Calculated properties

According to AMSET without the carriers' screening of phonons (r2SCAN's bands fitted to HSE06's, with spin-orbit coupling), zircon thorium germanate has a share of polar phonons in the pure crystal's scattering of electrons at 900 K of 98 %, a ratio of the best axis's peak power factor with electrons at 900 K by AMSET to the worst axis's at that doping of 1.6, a peak power factor with electrons at 900 K by AMSET along the best axis of 2.7 μW/(cm K²), a conductivity with 10¹⁹ electrons per cm³ at 900 K by AMSET of 8 S/cm and a mobility with 10¹⁹ electrons per cm³ at 900 K by AMSET of 5 cm²/(V s).
According to r2SCAN+rVV10, In3SnI5 (P212121) has a volume of 37 Å³/atom.
At the DFT (r2SCAN) level, PrCu2Sn2 (P4/nmm) shows an energy of formation of -0.5 eV/atom.
According to DFT (r2SCAN), yttrium disulfide (C2/m) has a volume of 23 Å³/atom.
At the Boltzmann equation in the hybrid HSE06 level, CdSnF6 (R-3) (temperature: 300) (remark: relaxed again to an a axis 8% longer than its try's) shows a mean lattice thermal conductivity at 300 K by the Boltzmann equation in HSE06 of 1.27 W/(m K), a lattice thermal conductivity in HSE06 at 300 K in the worst direction of 1.17 W/(m K), a ratio of the lattice thermal conductivity in HSE06 at 300 K in the best direction to that in the worst of 1.25, a mean width of the phonons, as a share of their frequency, in HSE06 at 300 K of 7.4 % and a share of the lattice thermal conductivity that is tunnelling between modes at 300 K by the Boltzmann equation in HSE06 of 25.92 %.
According to r2SCAN with independent particles and HSE06's gap, Na2ZrSe3 (C2/m) (gap: HSE06, wavelength: 589, thickness: 500) has a spread of the onset of absorption between polarisations of 0.03 eV, an absorption coefficient at 589 nm of 0.00 per μm, a limiting solar efficiency of a film 500 nm thick of 9.7 % and an electronic permittivity by independent particles of 6.68.
According to DFT (r2SCAN), Sc5Hf5Ge6 (Amm2) has a ratio of the second-greatest to the greatest of the three principal plasma energies of 0.88, a share of sunlight that a flat surface absorbs of 49 %, a transmittance of daylight through a film 10 nm thick of 21 %, a plasmonic quality −ε1/ε2 at 633 nm of 0.00, a reflectance at 633 nm of 48 % and a contrast of the reflectance between polarisations at 633 nm of 9 points.
At the r2SCAN+rVV10 level, RaY2O2 (I4/mmm) shows a width of the hyperbolic range of photon energy of 0.00 eV, a chroma C* of 14, a lightness L* of 66, a redness a* of -7, a yellowness b* of 13 and a least plasma energy over polarisations of 1.15 eV.